crystal & symmetry & case & theory & remark & result & experiment \\
\hline
W2Co2CuAl3 & Pmmm & at 4 GPa & DFT (PBE) & - & atomic volume 13.2 Å³/atom & - \\
MoTe2 & - & sheet, -2.4% biaxial strain in its plane & DFT (PBE) & - & conduction band minimum below the vacuum level 3.65 eV & - \\
Ge$_2$ZrNbO$_6$ & P4/mmm, #123 & - & SevenNet-0 (machine-learned potential) & - & atomic volume 13.9 Å³/atom & - \\
potassium fluoride (KF) & Fm$\bar{3}$m, #225 & at 12 GPa & MS2 & doubtful & hole conductivity effective mass (directional harmonic mean) 2.568 m₀ & - \\
tin dioxide (SnO$_2$) & P6$_3$mc, #186 & - & PBE+D3(BJ) & - & static ε$_r$ 9.0 & SnO2 (P42/mnm): static permittivity 9 (ceramic) \\
As3Sb & Pm & +0.8% uniaxial strain along [001] & DFT (PBEsol) & doubtful & longest Sb–X distance (X = first-shell neighbor) 3.063 Å & - \\
YbNaS$_2$ & R$\bar{3}$m, #166 & - & r2SCAN meta-GGA & - & average electron effective mass 0.51 m₀ & - \\
ordered Sc$_{0.5}$Ga$_{0.5}$N & R$\bar{3}$m, #166 & on the lattice of ScAlN2 & DFT (PBEsol) & without LO-TO splitting & top zone-centre optical mode 684 1/cm & - \\
δ-WN & P-6m2 & -1.5% biaxial strain in the (11-20) plane & DFT (PBE) & - & near-Fermi-level density of states (DOS, window half-width ≈ 0.2 eV) 0.482 states/eV per atom; Fermi velocity averaged over the Fermi surface 7.327 10⁵ m/s; strain energy per atom 11.81 meV per atom; direction-averaged in-plane stress σ$_{ip}$ (positive for tension) -12.23 GPa & - \\
BaCaRu2O6 & Imm2, #44 & - & MACE-MPA-0 (machine-learned potential) & without LO-TO splitting & top zone-centre optical mode 570 1/cm & - \\
Co$_3$Fe & Pmmm, #47 & - & PET-OMat-S (machine-learned potential) & - & atomic volume 11.1 Å³/atom & - \\
Hf2ZrSiO8 & Pmm2 & on the lattice of Hf2ZrTiO8 & DFT (PBEsol) & - & average nearest-neighbor distance ⟨d$_{NN}$⟩ 1.999 Å; average distance from the Si site to its 4 nearest neighbors 1.939 Å & - \\